First-principles data

compound & system & method & remark & position of the +1/0 charge transition level relative to the valence-band maximum of 4H-SiC [eV] & EC − E(+1/0) for 4H-SiC [eV] & defect level (+1/0) above EV of a-SiO₂ [eV] & E_CBM(a-SiO₂) − ε(+1/0) [eV] & position of the 0/-1 charge transition level relative to the valence-band maximum of 4H-SiC [eV] & EC − E(0/-1) for 4H-SiC [eV] \\
\hline
a Si vacancy near the interface of SiO2 on 4H-SiC(11-20) & 2.2 Å into the 4H-SiC from interface 2, at a site bonded to 4 C & HSE & one site in one model; a metastable level; the defect moves or rebonds away from this site; includes a wider rearrangement of the stack; this method missed its lab check & 2.51 & 0.62 & 4.63 & 2.85 & 2.10 & 1.04 \\